Calculated properties

OCH3-covered SiO2(101) in the α-cristobalite phase with an areal density of 4.9 OCH3/nm², MoCl5 adsorbed, 1.63 nm² supercell | r2SCAN+rVV10 (remark: not checked against measurements) | molecular adsorption energy (negative if bound) -0.82 eV
clean TiN (100) facet, MoO2Cl2 adsorbed on a full inhibitor layer of iodoethane (bound by EtI → C2H5* + I*; 1.7 per nm²), less one molecule per cell,, 1.78 nm² supercell | optB88-vdW//r2SCAN+rVV10 (remark: not checked against measurements; its electronic state is in doubt; the inhibitors move aside, over an unknown barrier) | molecular adsorption energy (negative if bound) -4.10 eV
(-111) facet of monoclinic HfO2 bearing 2.3 terminal and 6.9 bridging chlorine atoms per square nanometer, MoO2Cl2 adsorbed, 1.31 nm² supercell | HSE06-D3(BJ)//r2SCAN+rVV10 (remark: not checked against measurements; includes the strain of a crowded layer) | molecular adsorption energy (negative if bound) -0.66 eV
clean Cu(111), bis(diethylamino)silane adsorbed on a full inhibitor layer of butanethiol (bound by BuSH → C4H9S* + ½ H2; 6.1 per nm²), less one molecule per cell,, 1.48 nm² supercell | r2SCAN+rVV10 (remark: not checked against measurements) | molecular adsorption energy (negative if bound) -0.67 eV
bare Ru(0001), H2O adsorbed on a full inhibitor layer of trimethylamine (bound by NMe3 → C3H8N* + ½ H2; 3.2 per nm²), 1.57 nm² cell | RPBE//r2SCAN+rVV10 (remark: r2SCAN+rVV10 missed its lab check on layers' densities and losses; includes a rearrangement of the surface) | molecular adsorption energy (negative if bound) -0.04 eV
clean W(110), HfCl4 adsorbed on a full inhibitor layer of aniline (bound by aniline → C6H6N* + ½ H2; 2.7 per nm²), 1.48 nm² supercell | optB88-vdW//r2SCAN+rVV10 (remark: not checked against measurements) | molecular adsorption energy (negative if bound) -0.74 eV
Mo(110) with a (2×1) overlayer of 0.5 ML O in threefold hollow sites, MoCl5 adsorbed on a full inhibitor layer of butanethiol (bound by BuSH → C4H9S* + ½ H2; 5.0 per nm²), 1.82 nm² supercell | rev-vdW-DF2//r2SCAN+rVV10 (remark: not checked against measurements; the adsorbed precursor is ionized, so this holds only at about one per cell) | molecular adsorption energy (negative if bound) -1.31 eV
amorphous Al2O3 with 7.2 OH/nm², MoO2Cl2 adsorbed on a full inhibitor layer of (dimethylamino)dimethyl(octyl)silane (bound by SiMe2(nOct)(NMe2) + H* → SiC10H23* + C2H7N; 2.7 per nm²), less one molecule per cell,, 1.11 nm² supercell | r2SCAN+rVV10 (remark: not checked against measurements; it binds more strongly between the inhibitors; one patch of a glass that a learned potential made; the slab has a lower form) | molecular adsorption energy (negative if bound) -0.52 eV